Relaxed structures from a DFT study of the ligand transfer F* + Al(CH3)3 → CH3* + AlF(CH3)2, which hands CH3 to a top Al atom (originally bonded to 5 F; already with 2 CH3 in place of as many F) on α-AlF3(01-12) at its fivefold site

They can include metastable forms and reference structures, such as a clean host or a free molecule. Learned potentials proposed many of the starting structures, and made any amorphous part.

A slab (Al48C2F142H6), relaxed in r2SCAN+rVV10 with the first 56 atoms held:
198
Lattice="13.872 0 0 0.5614 13.8607 0 0 0 27.5" pbc="T T F"
F 6.68 0.451 6
F 13.616 0.451 6.001
F 3.353 3.916 6
F 10.285 3.914 6.001
F 6.958 7.379 6.001
F 13.898 7.383 6
F 3.633 10.847 6
F 10.57 10.849 6
F 1.965 0.369 7.363
F 8.901 0.369 7.363
F 3.991 1.794 7.396
F 10.927 1.794 7.397
F 5.574 3.834 7.363
F 12.509 3.834 7.362
F 0.663 5.26 7.395
F 7.6 5.259 7.396
F 2.246 7.3 7.363
F 9.181 7.299 7.362
F 4.272 8.725 7.396
F 11.207 8.725 7.395
F 5.854 10.765 7.363
F 12.791 10.765 7.363
F 0.944 12.19 7.396
F 7.88 12.19 7.396
Al 0.153 0.141 7.579
Al 7.089 0.141 7.579
Al 3.762 3.606 7.579
Al 10.697 3.606 7.58
Al 0.434 7.072 7.579
Al 7.37 7.071 7.579
Al 4.042 10.536 7.579
Al 10.978 10.537 7.579
Al 3.605 0.18 7.966
Al 10.541 0.18 7.967
Al 0.277 3.646 7.966
Al 7.214 3.645 7.967
Al 3.886 7.111 7.966
Al 10.822 7.111 7.965
Al 0.559 10.576 7.966
Al 7.494 10.576 7.966
F 6.93 1.913 8.076
F 13.866 1.913 8.076
F 2.002 3.298 8.083
F 8.938 3.297 8.086
F 3.603 5.378 8.076
F 10.539 5.378 8.075
F 5.611 6.763 8.085
F 12.546 6.763 8.082
F 7.211 8.843 8.075
F 14.147 8.843 8.077
F 2.283 10.227 8.084
F 9.219 10.228 8.083
F 3.883 12.308 8.076
F 10.819 12.308 8.077
F 5.891 13.693 8.084
F 12.827 13.693 8.084
F 4.124 3.334 9.432
F 0.813 6.803 9.421
F 7.742 6.803 9.417
F 4.423 10.267 9.423
F 11.36 10.281 9.423
F 1.105 13.728 9.421
F 8.038 13.729 9.426
F 11.048 3.356 9.46
F 3.306 0.597 9.622
F 10.215 0.603 9.606
F 6.893 4.061 9.617
F 13.88 4.066 9.62
F 3.564 7.534 9.613
F 10.5 7.564 9.604
F 7.183 11.007 9.615
F 14.118 10.997 9.617
F 11.221 5.504 10.848
F 5.476 0.59 10.891
F 12.408 0.581 10.88
F 0.702 2.003 10.906
F 7.616 2.008 10.895
F 9.051 4.07 10.879
F 4.266 5.472 10.879
F 5.725 7.523 10.862
F 12.676 7.553 10.862
F 0.946 8.939 10.886
F 7.875 8.949 10.863
F 2.415 10.986 10.879
F 9.349 11.003 10.893
F 4.568 12.402 10.885
F 11.506 12.421 10.876
F 2.129 4.044 10.958
Al 0.294 0.269 11.131
Al 7.228 0.273 11.139
Al 0.541 7.197 11.137
Al 7.481 7.205 11.13
Al 4.165 10.662 11.139
Al 11.101 10.68 11.136
Al 3.892 3.731 11.153
Al 10.684 0.295 11.312
Al 10.808 3.773 11.257
Al 4.016 7.2 11.343
Al 10.955 7.203 11.325
Al 0.701 10.663 11.346
Al 7.632 10.669 11.344
Al 3.764 0.269 11.356
Al 0.397 3.737 11.374
Al 7.371 3.752 11.356
F 3.513 2.027 11.633
F 10.425 2.006 11.627
F 5.612 3.413 11.61
F 12.555 3.371 11.567
F 7.088 5.516 11.617
F 14.03 5.506 11.62
F 2.263 6.883 11.607
F 9.194 6.906 11.597
F 3.775 8.966 11.615
F 10.705 8.994 11.604
F 5.88 10.348 11.615
F 12.815 10.364 11.622
F 7.391 12.433 11.62
F 14.336 12.428 11.619
F 2.572 13.798 11.62
F 9.506 13.791 11.624
F 6.954 0.737 12.888
F 13.857 0.715 12.872
F 3.624 4.192 12.896
F 10.582 4.16 12.902
F 14.117 7.647 12.887
F 7.136 7.69 12.858
F 3.861 11.13 12.88
F 10.813 11.225 12.887
F 11.368 6.964 13.023
F 11.093 0.017 13.081
F 0.678 3.489 13.14
F 7.734 3.494 13.087
F 4.397 6.913 13.063
F 1.1 10.361 13.063
F 8.01 10.359 13.064
F 4.743 13.851 13.076
F 11.57 9.089 14.178
F 9.304 7.698 14.286
F 1.378 12.476 14.338
F 8.125 12.491 14.332
F 2.175 0.641 14.392
F 4.306 2.119 14.441
F 2.374 7.507 14.417
F 4.537 9.048 14.369
F 12.972 11.042 14.401
Al 0.46 0.335 14.485
Al 7.337 0.373 14.525
Al 4.004 3.857 14.547
F 5.754 4.071 14.496
F 0.852 5.578 14.549
F 7.884 5.652 14.454
Al 0.627 7.326 14.541
Al 7.583 7.373 14.495
Al 11.236 10.75 14.494
Al 4.273 10.782 14.522
F 6.015 10.99 14.47
F 9.11 0.425 14.578
F 12.555 4.042 14.78
Al 11.069 7.448 14.799
Al 10.914 0.13 14.853
Al 3.921 0.376 14.915
Al 7.569 3.876 14.908
Al 4.153 7.305 14.896
Al 0.879 10.77 14.888
Al 7.792 10.764 14.897
H 11.259 2.317 15.013
F 2.351 3.514 15.046
Al 0.51 3.803 14.992
F 9.606 10.436 15.032
F 13.282 13.684 15
F 5.723 0.083 15.131
F 0.223 1.947 15.142
F 7.317 2.024 15.118
F 9.356 3.657 15.113
F 3.858 5.505 15.148
F 10.653 5.775 15.091
F 5.953 7.03 15.078
F 12.858 7.072 15.105
F 0.542 8.987 15.145
F 2.663 10.441 15.121
F 4.157 12.436 15.12
F 7.448 8.992 15.176
F 11.123 12.332 15.324
Al 10.985 4.176 15.709
C 11.095 1.715 15.922
F 10.803 8.089 16.325
H 10.188 1.988 16.449
F 0.569 11.269 16.447
F 3.604 0.765 16.5
F 7.281 4.218 16.516
F 3.863 7.76 16.47
F 7.609 11.258 16.477
H 11.974 1.76 16.556
F 0.423 4.085 16.631
C 11.148 4.404 17.61
H 11.263 5.463 17.86
H 12.009 3.88 18.027
H 10.252 4.051 18.128

A slab (Al49C5F142H15), relaxed in r2SCAN+rVV10 with the first 56 atoms held:
211
Lattice="13.872 0 0 0.5614 13.8607 0 0 0 27.5" pbc="T T F"
F 6.68 0.451 6
F 13.616 0.451 6.001
F 3.353 3.916 6
F 10.285 3.914 6.001
F 6.958 7.379 6.001
F 13.898 7.383 6
F 3.633 10.847 6
F 10.57 10.849 6
F 1.965 0.369 7.363
F 8.901 0.369 7.363
F 3.991 1.794 7.396
F 10.927 1.794 7.397
F 5.574 3.834 7.363
F 12.509 3.834 7.362
F 0.663 5.26 7.395
F 7.6 5.259 7.396
F 2.246 7.3 7.363
F 9.181 7.299 7.362
F 4.272 8.725 7.396
F 11.207 8.725 7.395
F 5.854 10.765 7.363
F 12.791 10.765 7.363
F 0.944 12.19 7.396
F 7.88 12.19 7.396
Al 0.153 0.141 7.579
Al 7.089 0.141 7.579
Al 3.762 3.606 7.579
Al 10.697 3.606 7.58
Al 0.434 7.072 7.579
Al 7.37 7.071 7.579
Al 4.042 10.536 7.579
Al 10.978 10.537 7.579
Al 3.605 0.18 7.966
Al 10.541 0.18 7.967
Al 0.277 3.646 7.966
Al 7.214 3.645 7.967
Al 3.886 7.111 7.966
Al 10.822 7.111 7.965
Al 0.559 10.576 7.966
Al 7.494 10.576 7.966
F 6.93 1.913 8.076
F 13.866 1.913 8.076
F 2.002 3.298 8.083
F 8.938 3.297 8.086
F 3.603 5.378 8.076
F 10.539 5.378 8.075
F 5.611 6.763 8.085
F 12.546 6.763 8.082
F 7.211 8.843 8.075
F 14.147 8.843 8.077
F 2.283 10.227 8.084
F 9.219 10.228 8.083
F 3.883 12.308 8.076
F 10.819 12.308 8.077
F 5.891 13.693 8.084
F 12.827 13.693 8.084
F 4.146 3.338 9.412
F 0.815 6.807 9.415
F 4.416 10.278 9.424
F 11.363 10.269 9.415
F 1.086 13.73 9.422
F 8.031 13.727 9.413
F 11.05 3.347 9.468
F 7.719 6.829 9.471
F 3.278 0.61 9.611
F 10.23 0.588 9.624
F 6.935 4.078 9.613
F 13.844 4.078 9.609
F 3.594 7.549 9.614
F 10.52 7.508 9.617
F 7.172 10.984 9.615
F 14.111 11.01 9.613
F 5.447 0.605 10.862
F 12.384 0.588 10.897
F 0.689 2.011 10.853
F 7.613 2.004 10.853
F 2.148 4.081 10.86
F 11.23 5.442 10.948
F 4.284 5.492 10.869
F 12.677 7.522 10.859
F 7.879 8.942 10.95
F 0.944 8.959 10.872
F 2.402 11.012 10.876
F 9.341 10.988 10.853
F 4.546 12.424 10.878
F 11.494 12.409 10.908
F 9.09 4.049 11.009
F 5.743 7.54 10.967
Al 0.27 0.284 11.133
Al 7.2 0.274 11.121
Al 3.891 3.753 11.124
Al 0.551 7.211 11.13
Al 4.154 10.683 11.14
Al 11.088 10.657 11.123
Al 10.848 3.716 11.238
Al 7.496 7.197 11.249
Al 3.732 0.292 11.341
Al 0.438 3.747 11.331
Al 7.352 3.734 11.332
Al 10.967 7.185 11.349
Al 0.692 10.685 11.347
Al 7.623 10.673 11.346
Al 10.671 0.267 11.369
Al 4.02 7.225 11.351
F 10.431 2.009 11.644
F 3.484 2.054 11.606
F 5.598 3.397 11.57
F 12.58 3.367 11.599
F 7.091 5.473 11.633
F 14.042 5.507 11.606
F 9.232 6.849 11.602
F 2.262 6.892 11.584
F 3.753 8.993 11.61
F 10.714 8.959 11.599
F 5.865 10.369 11.618
F 12.81 10.354 11.61
F 7.37 12.446 11.589
F 14.312 12.45 11.619
F 2.541 13.824 11.618
F 9.478 13.803 11.619
F 10.767 11.139 12.849
F 6.865 0.738 12.858
F 13.815 0.771 12.872
F 3.649 4.223 12.871
F 14.134 7.706 12.86
F 3.844 11.161 12.88
F 7.632 3.363 13.05
F 0.895 3.452 13.022
F 10.663 4.021 13.044
F 11.407 6.886 13.04
F 7.28 7.573 12.991
F 4.107 0.011 13.063
F 11.055 0.063 13.146
F 4.317 6.961 13.071
F 1.088 10.444 13.073
F 8.015 10.479 13.059
F 11.598 9.027 14.205
F 9.036 0.655 14.299
F 4.283 2.146 14.347
F 12.774 4.224 14.251
F 1.033 5.649 14.278
F 9.402 7.647 14.305
F 2.082 0.652 14.434
F 7.871 5.498 14.369
F 12.928 11.032 14.387
F 8.192 12.548 14.444
Al 7.289 0.405 14.495
Al 0.328 0.482 14.527
Al 3.99 3.884 14.528
Al 0.663 7.36 14.506
F 2.396 7.633 14.513
F 4.519 9.12 14.451
Al 11.198 10.687 14.454
Al 4.25 10.85 14.532
F 5.988 11.118 14.462
F 1.11 12.602 14.468
F 5.745 4.066 14.655
Al 7.551 3.808 14.812
Al 0.595 3.938 14.825
Al 11.053 3.995 14.827
Al 7.683 7.307 14.799
Al 11.111 7.384 14.834
Al 3.862 0.425 14.888
Al 4.171 7.342 14.909
Al 0.805 10.808 14.913
Al 7.768 10.777 14.894
Al 10.678 0.168 15.015
F 9.283 3.472 14.956
F 5.9 6.966 14.962
F 7.354 9.065 15.025
F 9.584 10.359 15.032
F 5.667 0.086 15.075
F 12.518 0.249 15.116
F 0.237 2.133 15.109
F 2.373 3.523 15.06
F 3.816 5.523 15.122
F 12.925 6.985 15.075
F 0.491 9.013 15.112
F 2.605 10.55 15.105
F 11.043 12.287 15.138
F 4.094 12.501 15.145
F 7.193 2.031 15.175
F 10.709 5.671 15.162
F 0.422 4.45 16.403
F 10.927 7.978 16.389
F 3.618 0.902 16.466
C 11.558 3.223 16.533
F 3.973 7.703 16.529
F 0.48 11.207 16.498
F 7.597 11.212 16.497
H 12.115 2.295 16.61
F 7.421 4.137 16.562
C 10.054 0.56 16.814
H 8.753 6.129 16.777
C 8.021 6.944 16.759
H 9.509 1.495 16.923
H 12.222 3.991 16.943
H 6.979 6.736 17.047
H 9.914 13.606 17.047
H 10.692 3.143 17.187
H 8.405 7.762 17.364
H 10.821 0.536 17.588
H 4.96 5.681 17.906
Al 7.475 5.138 18.089
H 9.972 4.873 18.683
C 5.627 5.253 18.662
H 5.236 4.263 18.921
C 9.014 4.624 19.144
H 9.021 3.548 19.345
H 5.514 5.875 19.553
H 8.992 5.12 20.117

A slab (Al49C5F142H15), relaxed in r2SCAN+rVV10 with the first 56 atoms held:
211
Lattice="13.872 0 0 0.5614 13.8607 0 0 0 27.5" pbc="T T F"
F 6.68 0.451 6
F 13.616 0.451 6.001
F 3.353 3.916 6
F 10.285 3.914 6.001
F 6.958 7.379 6.001
F 13.898 7.383 6
F 3.633 10.847 6
F 10.57 10.849 6
F 1.965 0.369 7.363
F 8.901 0.369 7.363
F 3.991 1.794 7.396
F 10.927 1.794 7.397
F 5.574 3.834 7.363
F 12.509 3.834 7.362
F 0.663 5.26 7.395
F 7.6 5.259 7.396
F 2.246 7.3 7.363
F 9.181 7.299 7.362
F 4.272 8.725 7.396
F 11.207 8.725 7.395
F 5.854 10.765 7.363
F 12.791 10.765 7.363
F 0.944 12.19 7.396
F 7.88 12.19 7.396
Al 0.153 0.141 7.579
Al 7.089 0.141 7.579
Al 3.762 3.606 7.579
Al 10.697 3.606 7.58
Al 0.434 7.072 7.579
Al 7.37 7.071 7.579
Al 4.042 10.536 7.579
Al 10.978 10.537 7.579
Al 3.605 0.18 7.966
Al 10.541 0.18 7.967
Al 0.277 3.646 7.966
Al 7.214 3.645 7.967
Al 3.886 7.111 7.966
Al 10.822 7.111 7.965
Al 0.559 10.576 7.966
Al 7.494 10.576 7.966
F 6.93 1.913 8.076
F 13.866 1.913 8.076
F 2.002 3.298 8.083
F 8.938 3.297 8.086
F 3.603 5.378 8.076
F 10.539 5.378 8.075
F 5.611 6.763 8.085
F 12.546 6.763 8.082
F 7.211 8.843 8.075
F 14.147 8.843 8.077
F 2.283 10.227 8.084
F 9.219 10.228 8.083
F 3.883 12.308 8.076
F 10.819 12.308 8.077
F 5.891 13.693 8.084
F 12.827 13.693 8.084
F 4.154 3.33 9.408
F 7.75 6.804 9.413
F 4.42 10.272 9.421
F 11.357 10.277 9.417
F 1.088 13.721 9.413
F 8.032 13.735 9.421
F 11.043 3.358 9.48
F 0.786 6.83 9.472
F 3.279 0.607 9.611
F 10.226 0.598 9.622
F 6.949 4.074 9.622
F 13.834 4.08 9.602
F 3.57 7.545 9.608
F 10.532 7.516 9.619
F 7.169 11.009 9.609
F 14.112 10.983 9.619
F 0.689 1.999 10.824
F 2.149 4.061 10.843
F 5.738 7.543 10.843
F 5.451 0.599 10.86
F 12.383 0.594 10.891
F 7.616 2.016 10.886
F 4.299 5.48 10.854
F 7.876 8.956 10.869
F 2.403 10.998 10.869
F 9.333 11.003 10.86
F 4.547 12.415 10.875
F 11.491 12.421 10.901
F 9.093 4.069 11.034
F 11.212 5.457 10.964
F 12.678 7.521 10.959
F 0.939 8.942 10.958
Al 0.27 0.277 11.121
Al 7.203 0.281 11.131
Al 3.894 3.746 11.118
Al 7.479 7.212 11.126
Al 4.15 10.672 11.135
Al 11.085 10.673 11.126
Al 3.736 0.283 11.338
Al 0.439 3.73 11.306
Al 10.85 3.728 11.259
Al 0.56 7.194 11.254
Al 4.029 7.211 11.333
Al 7.62 10.68 11.339
Al 10.67 0.28 11.363
Al 7.356 3.75 11.362
Al 10.954 7.204 11.352
Al 0.689 10.675 11.355
F 3.493 2.046 11.604
F 5.601 3.408 11.582
F 12.583 3.358 11.595
F 7.084 5.515 11.61
F 14.052 5.465 11.633
F 2.301 6.853 11.605
F 9.188 6.894 11.584
F 3.773 8.977 11.611
F 10.689 8.981 11.591
F 5.869 10.361 11.608
F 12.798 10.368 11.619
F 7.375 12.444 11.609
F 14.308 12.45 11.6
F 2.543 13.819 11.613
F 9.481 13.808 11.623
F 10.427 2.018 11.653
F 6.863 0.737 12.865
F 13.818 0.768 12.859
F 3.616 4.209 12.858
F 7.169 7.682 12.857
F 3.856 11.15 12.875
F 10.749 11.172 12.851
F 0.888 3.373 13
F 4.475 6.945 13.034
F 11.27 6.914 13.049
F 0.336 7.579 12.998
F 4.122 0.006 13.059
F 11.056 0.07 13.144
F 7.649 3.459 13.082
F 10.712 4.032 13.072
F 7.985 10.41 13.065
F 1.101 10.485 13.067
F 11.546 9.055 14.194
F 9.029 0.604 14.331
F 1.02 5.529 14.336
F 2.471 7.64 14.324
F 2.096 0.658 14.39
F 4.303 2.141 14.366
F 12.778 4.143 14.358
F 7.896 5.618 14.417
F 9.303 7.672 14.398
F 4.572 9.108 14.418
F 12.911 11.085 14.374
F 8.154 12.529 14.429
F 1.161 12.586 14.438
Al 0.349 0.446 14.502
Al 7.277 0.404 14.505
Al 4.018 3.882 14.507
F 5.747 4.109 14.538
Al 7.583 7.352 14.502
Al 11.193 10.717 14.454
Al 4.248 10.833 14.527
F 5.996 11.075 14.48
Al 0.621 3.855 14.75
Al 0.738 7.314 14.81
Al 11.102 7.406 14.841
Al 3.866 0.416 14.883
F 9.289 3.456 14.931
Al 7.541 3.846 14.911
Al 11.003 4.038 14.894
Al 4.163 7.352 14.854
Al 0.805 10.806 14.894
Al 7.767 10.769 14.911
Al 10.701 0.172 14.998
F 2.39 3.499 15.047
F 12.829 6.959 14.985
F 0.446 9.078 15.038
F 9.567 10.377 15.024
F 5.657 0.074 15.094
F 12.551 0.212 15.09
F 0.254 2.092 15.124
F 3.823 5.537 15.069
F 10.62 5.713 15.137
F 5.96 6.999 15.065
F 7.393 8.994 15.129
F 2.621 10.519 15.108
F 4.1 12.488 15.125
F 7.181 2.027 15.154
F 11.016 12.302 15.175
F 10.896 8.013 16.388
F 3.561 0.874 16.458
F 0.508 4.186 16.498
F 7.371 4.24 16.52
F 3.934 7.706 16.472
F 7.581 11.198 16.509
F 0.499 11.252 16.475
H 2.008 6.27 16.649
C 11.5 3.478 16.689
C 10.186 0.69 16.793
H 12.134 2.608 16.849
C 1.123 6.911 16.756
H 9.628 1.619 16.877
H 12.061 4.341 17.061
H 14.042 6.473 17.071
H 10.07 13.741 17.103
H 10.621 3.38 17.325
H 1.384 7.748 17.398
H 10.992 0.715 17.525
H 3.846 4.927 17.544
H 3.182 3.28 17.651
Al 1.285 4.973 17.959
C 3.111 4.297 18.053
H 3.444 4.233 19.093
H 12.888 5.34 19.13
C 13.887 5.004 19.417
H 13.779 4.012 19.866
H 0.359 5.671 20.213

A slab (Al49C5F142H15), relaxed in r2SCAN+rVV10 with the first 56 atoms held:
211
Lattice="13.872 0 0 0.5614 13.8607 0 0 0 27.5" pbc="T T F"
F 6.68 0.451 6
F 13.616 0.451 6.001
F 3.353 3.916 6
F 10.285 3.914 6.001
F 6.958 7.379 6.001
F 13.898 7.383 6
F 3.633 10.847 6
F 10.57 10.849 6
F 1.965 0.369 7.363
F 8.901 0.369 7.363
F 3.991 1.794 7.396
F 10.927 1.794 7.397
F 5.574 3.834 7.363
F 12.509 3.834 7.362
F 0.663 5.26 7.395
F 7.6 5.259 7.396
F 2.246 7.3 7.363
F 9.181 7.299 7.362
F 4.272 8.725 7.396
F 11.207 8.725 7.395
F 5.854 10.765 7.363
F 12.791 10.765 7.363
F 0.944 12.19 7.396
F 7.88 12.19 7.396
Al 0.153 0.141 7.579
Al 7.089 0.141 7.579
Al 3.762 3.606 7.579
Al 10.697 3.606 7.58
Al 0.434 7.072 7.579
Al 7.37 7.071 7.579
Al 4.042 10.536 7.579
Al 10.978 10.537 7.579
Al 3.605 0.18 7.966
Al 10.541 0.18 7.967
Al 0.277 3.646 7.966
Al 7.214 3.645 7.967
Al 3.886 7.111 7.966
Al 10.822 7.111 7.965
Al 0.559 10.576 7.966
Al 7.494 10.576 7.966
F 6.93 1.913 8.076
F 13.866 1.913 8.076
F 2.002 3.298 8.083
F 8.938 3.297 8.086
F 3.603 5.378 8.076
F 10.539 5.378 8.075
F 5.611 6.763 8.085
F 12.546 6.763 8.082
F 7.211 8.843 8.075
F 14.147 8.843 8.077
F 2.283 10.227 8.084
F 9.219 10.228 8.083
F 3.883 12.308 8.076
F 10.819 12.308 8.077
F 5.891 13.693 8.084
F 12.827 13.693 8.084
F 4.152 3.33 9.408
F 7.753 6.804 9.412
F 4.422 10.269 9.421
F 11.359 10.276 9.418
F 1.087 13.726 9.416
F 8.029 13.734 9.422
F 11.042 3.358 9.474
F 0.792 6.835 9.472
F 3.281 0.603 9.612
F 10.226 0.591 9.623
F 6.942 4.076 9.62
F 13.843 4.071 9.608
F 10.531 7.515 9.62
F 3.561 7.555 9.602
F 7.168 11.008 9.609
F 14.114 10.982 9.619
F 0.689 2 10.842
F 2.149 4.065 10.848
F 4.3 5.485 10.846
F 5.739 7.545 10.831
F 5.448 0.596 10.864
F 12.38 0.595 10.894
F 7.61 2.016 10.884
F 7.877 8.955 10.872
F 2.409 10.996 10.872
F 9.335 11.001 10.858
F 4.548 12.411 10.885
F 11.492 12.418 10.909
F 9.084 4.07 11.016
F 11.208 5.459 10.957
F 12.68 7.527 10.958
F 0.947 8.946 10.961
Al 0.267 0.28 11.127
Al 7.202 0.281 11.132
Al 3.888 3.745 11.118
Al 7.483 7.211 11.122
Al 4.154 10.671 11.133
Al 11.089 10.67 11.127
Al 3.733 0.284 11.342
Al 0.437 3.732 11.331
Al 10.844 3.727 11.251
Al 0.561 7.197 11.252
Al 4.029 7.213 11.309
Al 7.623 10.681 11.337
Al 10.669 0.279 11.37
Al 7.353 3.75 11.358
Al 10.958 7.201 11.356
Al 0.691 10.679 11.356
F 3.493 2.046 11.608
F 10.418 2.018 11.643
F 5.597 3.412 11.579
F 12.574 3.362 11.593
F 7.081 5.518 11.609
F 14.048 5.475 11.623
F 2.309 6.86 11.612
F 9.187 6.896 11.593
F 3.782 8.973 11.614
F 10.691 8.978 11.593
F 5.872 10.356 11.61
F 12.802 10.365 11.622
F 7.374 12.442 11.611
F 14.307 12.45 11.594
F 2.543 13.815 11.613
F 9.477 13.805 11.622
F 6.861 0.736 12.866
F 13.815 0.749 12.867
F 3.623 4.229 12.854
F 7.153 7.685 12.856
F 3.859 11.118 12.885
F 10.747 11.157 12.851
F 0.889 3.395 13.017
F 10.669 4.035 13.049
F 4.496 6.963 13.021
F 0.347 7.596 12.993
F 11.047 0.073 13.148
F 7.64 3.463 13.08
F 11.282 6.908 13.055
F 7.992 10.412 13.065
F 1.11 10.514 13.069
F 4.677 13.853 13.06
F 11.547 9.047 14.206
F 9.025 0.63 14.321
F 4.302 2.135 14.338
F 12.76 4.19 14.277
F 1.056 5.572 14.268
F 2.093 0.647 14.399
F 7.875 5.626 14.408
F 2.508 7.665 14.377
F 9.311 7.661 14.383
F 12.909 11.084 14.384
F 8.161 12.535 14.443
Al 7.278 0.414 14.508
Al 0.336 0.473 14.522
Al 4.002 3.87 14.501
F 5.731 4.111 14.532
Al 7.598 7.355 14.492
Al 11.19 10.71 14.456
Al 4.25 10.847 14.538
F 5.997 11.065 14.455
F 1.136 12.6 14.5
F 4.576 9.098 14.554
Al 0.594 3.915 14.812
Al 0.717 7.289 14.801
Al 4.192 7.321 14.792
Al 3.861 0.425 14.882
F 9.271 3.491 14.939
Al 7.531 3.85 14.912
Al 11.024 4.022 14.859
Al 11.108 7.388 14.854
Al 0.794 10.808 14.896
Al 7.772 10.774 14.904
Al 10.684 0.179 15.019
F 12.834 6.956 15.014
F 0.448 9.073 14.994
F 9.563 10.374 15.031
F 5.658 0.073 15.085
F 12.524 0.232 15.106
F 0.246 2.109 15.112
F 2.403 3.516 15.062
F 3.838 5.557 15.062
F 5.959 7.013 15.084
F 7.398 8.99 15.122
F 2.624 10.519 15.117
F 4.108 12.488 15.14
F 7.171 2.036 15.16
F 10.636 5.695 15.155
F 11.01 12.299 15.155
F 0.451 4.326 16.428
F 10.865 8.014 16.388
F 3.586 0.883 16.458
F 7.322 4.273 16.513
F 3.995 7.61 16.538
F 0.511 11.174 16.502
F 7.547 11.175 16.504
C 11.526 3.324 16.597
H 1.875 6.17 16.598
H 12.096 2.406 16.705
C 1.244 7.054 16.745
C 10.099 0.61 16.818
H 9.555 1.546 16.92
H 1.692 8.032 16.934
H 12.177 4.115 16.981
H 9.965 13.66 17.079
H 10.653 3.263 17.245
H 0.432 6.829 17.431
H 10.882 0.601 17.576
H 3.083 4.345 17.624
H 4.746 4.954 17.743
Al 3.103 6.899 17.994
C 3.73 5.06 18.142
H 2.797 9.244 18.991
H 3.778 4.727 19.182
C 3.092 8.261 19.368
H 4.078 8.371 19.828
H 2.398 8.011 20.175
